| compound | symmetry | system | functional | remark | result |
|---|---|---|---|---|---|
| Al0.83Sc0.17N (wurtzite, compensated vacancies, cation sites 4.17% vacant, N sites 4.17% vacant) | - | stress-free, one quasi-random Al38Sc8N46 cell, lowest unconstrained path found for polarization reversal in 48 formula units | DFT (LDA) | not checked against measurements | switching barrier 50.6 meV per formula unit |
| monoclinic hafnia | - | nearest-neighbor H_i–H_i pair, net spin 1 μB at charge -1 and 0 μB at charge -2, in a metastable form at charge -1 | HISS | one charge is never the lowest (negative U); it has rearranged away from the named sites; the pair isn't bound at some charges; the host also self-traps holes; from an extrapolated curve; such barriers missed their lab check, and real ones can be far lower | classical capture barrier from the configuration-coordinate curves (hole capture at charge -2) 0.61 eV |
| an adlayer of atomic F on Ni/Si-terminated NiSi(010) (axes b < a < c) | - | 1.16 nm² cell | RPBE//rev-vdW-DF2 | not checked against measurements; the surface itself rearranges | mean formation energy per adsorbate (10.4 per nm², against F2(g)) -3.56 eV |
| Si-O cleavage by aqueous HF/HCl in a Si(OSiH3)F2-OSiH3 cluster representing SiO2 | - | 3 further explicit waters, etchant at 1 mol/L, its parts already together, associative path | LC-ωPBE-D3(BJ)/SMD//B3LYP-D4 | this method missed its lab check | Gibbs energy of the product complex relative to the separated reactants (25 °C) 37.8 kJ/mol |
| Si(O)H2 + H channel of gas-phase SiH3O dissociation | - | parent molecule: siloxy radical | PBE0-D3(BJ)//ωB97X-D3(BJ) | not checked against measurements | bond dissociation energy at 0 K 1.36 eV |
| 180-degree domain wall lying in the (100) plane of tetragonal PbTi0.667Hf0.333O3 | - | one random arrangement of 180 sites | r2SCAN+rVV10 | - | mean bond length of Pb (inside a domain) 2.758 Å; mean bond length of Ti (inside a domain) 1.991 Å; mean bond length of Hf (inside a domain) 2.083 Å; mean bond length of Pb (at the wall) 2.808 Å; mean bond length of Ti (at the wall) 1.992 Å; mean bond length of Hf (at the wall) 2.080 Å |
| cyclo[CH2CH2CH2CH2CH2CH] adsorbed on N/Ti-terminated TiN(100) | - | - | RPBE//rev-vdW-DF2 | the same calculation in rev-vdW-DF2 missed its lab check | formation energy (against CH4(g) and H2(g)) 5.94 eV |
| the gas-phase dissociative electron attachment e⁻ + Y(tBu)Cl2 → YCl2 + tBu⁻ | - | - | ωB97M-V//ωB97X-D3(BJ) | not checked against measurements | thermochemical threshold energy at 0 K 2.69 eV |
| a-InGaZnO4 (cooling rate 3 K/ps) | - | Zn atom (bonded to 3 O; to 4 O without the defect; 2.89 Å from the defect) at interstitial H (charge -1; as a hydroxyl; nearest metals Zn at 2.3 Å, Zn at 2.6 Å, Zn at 2.6 Å, In at 2.7 Å and Zn at 2.9 Å) | DFT-r2SCAN | such values missed their lab check; a learned potential made the glass; metals trap two of the electrons, and in HSE06 such forms are almost never as stable as charge +1; includes a lasting rearrangement of the glass | quadrupole coupling C_Q of ⁶⁷Zn 7.7 MHz; field-gradient asymmetry η 0.82 |
| polar-face SiO2/4H-SiC structure with one Si atom near the interface replaced by C | - | 3.8 Å into the 4H-SiC from interface 2, the C face, (000-1), of 4H-SiC against SiO2, at a site bonded to 4 C, Fermi level at the VBM of 4H-SiC, against graphite and Si | DFT-r2SCAN | one site in one model; not checked against measurements | formation energy (charge 0) 3.97 eV |
| inward hopping of N at the Cu (100) facet | - | 1.7 N atoms/nm², from its most stable site up to 2.15 Å deep to that 2.15 to 4.3 Å deep | r2SCAN+rVV10 on rescaled rev-vdW-DF2 geometries | - | overall barrier (without zero-point energy) 0.58 eV |
| Ti substituting for Si at the coincidence interface of C54 TiSi2(001) with two sheets of graphene | - | substituting on the most open Si site, one antisite atom per 0.59 nm², matched at 1:4 surface cells, rotated by 0.1°, graphene strained by -2.8% and -3.4%, with a the shortest axis and c the longest | r2SCAN+rVV10 | not checked against measurements; an idealized interface, with no sites tried inside the graphene; the antisite atom relaxes over 1 Å off that site | segregation energy from a substitutional site in bulk TiSi2 (negative if bound) -1.00 eV |
| cyclo-C(CH)CCHCHCH adsorbed on the Al/Sc-terminated Al3Sc(111) surface | - | - | r2SCAN+rVV10//rev-vdW-DF2 | the same calculation in rev-vdW-DF2 missed its lab check | formation energy (against CH4(g) and H2(g)) 7.27 eV |
| a-InGaZnO (In:Ga:Zn = 4:2:3) | - | O atom (bonded to 4 In; 3.58 Å from the defect) at an O vacancy holding one H (charge +1; as H on metal; the missing O was bonded to 1 In, 1 Ga and 1 Zn; nearest metals Ga at 2.0 Å, Zn at 2.0 Å, In at 2.2 Å, In at 3.2 Å and In at 3.3 Å) | HSE06 on r2SCAN geometries | such values missed their lab check; a learned potential made the glass; includes a lasting rearrangement of the glass | quadrupole coupling C_Q of ¹⁷O 2.02 MHz |
| CpH adsorbed on Ru(10-11) | - | - | RPBE//rev-vdW-DF2 | the same calculation in rev-vdW-DF2 missed its lab check; some starts fell apart, so it may be short-lived | adsorption energy (negative if bound) -1.08 eV; formation energy (against CH4(g) and H2(g)) 5.42 eV |
| PH3 adsorbed on fluorinated bixbyite Y2O3(111), with 3.1 bridging F per nm² | - | coverage 0.52 per nm², intact | HSE06-D3//r2SCAN+rVV10 | not checked against measurements | adsorption energy (negative if bound) -0.72 eV |
| a free-standing (100) film of 6 cation layers cut from antipolar orthorhombic (Pbca) Hf0.5Zr0.5O2 | - | indexed on a 10.0 × 5.2 × 5.1 Å cell, Hf and Zr in alternate planes, with 2 H2O taken up on each face per 27 Å² cell | one-shot HSE06 on r2SCAN+rVV10 orbitals and geometries | not checked against measurements; sensitive to the arrangement of H; the k-mesh can miss a band edge | ionisation energy (mean of both faces) 8.08 eV; electron affinity (mean of both faces) 2.27 eV; computed band gap (counting any surface states) 5.81 eV |
| C2H5 dissociation into CH3 and CH2 on the Si-terminated (011) surface of MnP-type RhSi (lattice axes b < a < c) | - | - | r2SCAN+rVV10//rev-vdW-DF2 | the same calculation in rev-vdW-DF2 missed its lab check | activation barrier from the adsorbed reactant 2.33 eV |
| B19 MoRh | - | - | DFT-PBEsol | not checked against measurements; the lattice has imaginary phonons at 295 K in one or more functionals | Fermi surface area summed over both spins 48.4 Å⁻²; mean Fermi velocity 6.26 ×10⁵ m/s; density of states at the Fermi level 0.734 states/(eV atom) |
| the reaction Mo((CH3)3CN)(NH)* → Mo((CH3)3CNH)N* on Mo/N-terminated β-Mo2N(001) | - | - | harmonic transition-state theory on rev-vdW-DF2 | this method missed its lab check on barriers | log10 of the backward rate constant in s⁻¹ (300 °C) -3.9 |
| wurtzite-type AlN with neodymium substituted on 8.33% of the cation sites | - | stress-free, one quasi-random Al44Nd4N48 cell | r2SCAN+rVV10 | - | mean Born effective charge of Al (perpendicular to c) 2.57 e; mean Born effective charge of Al (along c) 2.72 e; mean Born effective charge of Nd (perpendicular to c) 3.43 e; mean Born effective charge of Nd (along c) 3.53 e; mean Born effective charge of N (perpendicular to c) -2.64 e; mean Born effective charge of N (along c) -2.78 e |
| gaseous Rh(allyl)(CO)2 | - | name: (allyl)dicarbonylrhodium | binary-encounter-Bethe (BEB) theory on Hartree-Fock orbitals with an ωB97M-V threshold | not checked against measurements; Hartree-Fock's electronic state may differ from DFT's | total electron-impact ionization cross section at 8 eV 0.00807 Å²; total electron-impact ionization cross section at 10 eV 0.717 Å²; total electron-impact ionization cross section at 12 eV 1.63 Å²; total electron-impact ionization cross section at 15 eV 3.29 Å²; total electron-impact ionization cross section at 20 eV 6.49 Å²; total electron-impact ionization cross section at 30 eV 12.0 Å² |
| the aqueous oxidation of the Si-H bond of Si(OH)-H on an edge of a ten-atom cage cut from silicon and capped with H, as on a (100) face (a cluster model of silicon) by HO2⁻ | - | 3 further explicit waters, etchant at 1 mol/L, multistep oxidation | ωB97M-V/SMD//B3LYP-D4 | this method missed its lab check; probably too high, as this functional overestimates saddles with a long O-O bond | gas-phase electronic part of the Gibbs energy barrier at 25 °C 51.9 kJ/mol; continuum solvation part of the Gibbs energy barrier at 25 °C 13.3 kJ/mol; zero-point part of the Gibbs energy barrier at 25 °C -7.2 kJ/mol; thermal enthalpy part of the Gibbs energy barrier at 25 °C -0.8 kJ/mol; entropic (-TΔS) part of the Gibbs energy barrier at 25 °C 4.0 kJ/mol |
| hydrogen-covered 2×1 silicon (001) surface | - | band of the twist of GeH2 bonded to two Si (mixed with the wag of GeH2 bonded to two Si; 2 modes per cell) at the reacting site before the step H* + H* → H2(g) (with one atom from each of two neighbouring top atoms that aren't dimerised (GeH-H and GeH-H); each site atom also has an outer H), 2.4 nm² cell | r2SCAN+rVV10 | - | harmonic wavenumber of the band's lowest mode 564 cm-1; harmonic wavenumber of the band's highest mode 574 cm-1 |
| ScAl7N8 | Cm | Ba on Sc's site, an ordered alloy | r2SCAN with HSE06 band edges | the host's gap may be too narrow; this method missed its lab check | transition level above valence band (+2/+1) 0.88 eV; transition level below conduction band (+2/+1) 4.47 eV |
| gas-phase reaction MnCp(CO)2(thf) → MnCp(CO)2 + THF | - | thf: tetrahydrofuran | PBE0-D3(BJ) | this method missed its lab check; a ground state's spin is unsure | bond dissociation enthalpy at 298 K 61.9 kJ/mol; reaction entropy at 298 K and 1 bar 196 J/(mol K) |
| H/Si(001)-(2×1) surface subjected to +1.5% in-plane biaxial strain | - | neutral Sn atom on Si's site, 2.44 nm² cell | r2SCAN+rVV10 | its k-points omit Γ, so the gap may be too wide | highest occupied level of the slab (with Sn in the third atomic layer (between the dimer rows), relative to vacuum) -5.00 eV; lowest unoccupied level of the slab (with Sn in the third atomic layer (between the dimer rows), relative to vacuum) -3.72 eV; highest occupied level of the slab (with Sn in the third atomic layer (under a dimer row), relative to vacuum) -5.02 eV; lowest unoccupied level of the slab (with Sn in the third atomic layer (under a dimer row), relative to vacuum) -3.74 eV |
| the aqueous cleavage of the Si-Br bond of SiH(SiH3)2-Br (a cluster model of silicon after a halogen's etch) by HF2⁻ | - | 3 further explicit waters, etchant at 1 mol/L, associative path | PBE0-D3(BJ)/SMD//B3LYP-D4 | this method missed its lab check | Gibbs energy of the reactant complex relative to the separated reactants (25 °C) 27.1 kJ/mol; Gibbs energy of the intermediate relative to the separated reactants (adduct, 25 °C) -7.0 kJ/mol; Gibbs energy of the second transition state relative to the separated reactants (Si-Br breaks, 25 °C) 58.4 kJ/mol; Gibbs energy of the product complex relative to the separated reactants (25 °C) -30.5 kJ/mol |
| dried amorphous SiO2 surface with strained, exposed Si and a free OH density of 1.4 nm⁻² | - | surface Si atom (bonded to H and 3 O; 1.4 Å below the adsorbate-free surface's top heavy atom) beside reacted SiH2I2 (split into HI2Si (on O) and H (on Si)), coverage 0.69 per nm² | r2SCAN on r2SCAN+rVV10 geometries | one small patch, and a learned potential made the glass; the surface is metastable, as it has a lower form; other products may be lower | Bader charge of Si (ground state) 3.10 e; Bader charge of Si (with the core hole, counting its charge) 3.06 e |
| polar orthorhombic (Pca21) ZrO2 with Ca on 3.12% of the cation sites and compensating vacancies on 1.56% of the O sites | - | (111) film at -1% biaxial strain, one quasi-random Zr31CaO63 cell, lowest unconstrained path found for polarization reversal in 32 formula units | DFT-r2SCAN | not checked against measurements | switching barrier 27.4 meV per formula unit |
| reaction MoCp(CO)2(NO)* + O* → Mo(cyclo[CCHCHCHCH])(CO)2(NO)* + OH* on Mo(321) | - | - | optB88-vdW//rev-vdW-DF2 | the same calculation in rev-vdW-DF2 missed its lab check | activation barrier from the separately adsorbed reactants 2.12 eV |
| intact O2 molecule in the interstitial space of amorphous In–Ga–Zn oxide (In/Ga/Zn = 2/1/3) | - | - | DD-PBE0 | a learned potential made the glass; not checked against measurements, and a related check on crystals missed | standard deviation over sites beside voids of the effective correlation energy U 0.40 eV |